Calculations on a native O interstitial in amorphous O₀.₅₇₁₄In₀.₁₄₂₉Ga₀.₁₄₂₉Zn₀.₁₄₂₉ (mean over sites) with HSE06 (remark: this method failed its lab check; a learned potential made the glass) yield a transition level above valence band (+1/0) of 1.06 eV, a transition level below conduction band (+1/0) of 1.63 eV, a transition level above valence band (0/-1) of 2.07 eV, a transition level below conduction band (0/-1) of 0.62 eV, a transition level above valence band (-1/-2) of 1.41 eV and a transition level below conduction band (-1/-2) of 1.28 eV.